First-principles data

HSE06 predicts that Ge2NpRh2 (space group No. 139) (+1% biaxial strain in the (110) plane) has a net magnetization of 0.85 μ_B/atom.

r²SCAN+D3(BJ) gives SbSeBr (space group P63mc) an a of 4.014 Å, a c-axis lattice parameter of 12.84 Å, a ρ_calc of 5.203 g/cm3 and a mean nearest-neighbor separation of 2.852 Å. Measurements on SbSeBr (Pnma) find a density of 5.57 g/cm³ (298 K, X-ray).

r²SCAN predicts that Ga2Al5Sb7 (space group R3m) (+2% biaxial strain in the (0001) plane) has a directional harmonic mean hole mass ⟨1/mh*⟩⁻¹ of 0.150 m_0, an elastic strain energy of 8.712 meV/atom and a ⟨σ∥⟩ (tension positive) of 2.317 GPa.

r²SCAN predicts that O8PbZn7 (space group No. 156) has an a of 6.619 Å, a c-axis lattice parameter of 5.384 Å, a ρ_calc of 6.444 g/cm3 and a mean nearest-neighbor separation of 1.996 Å.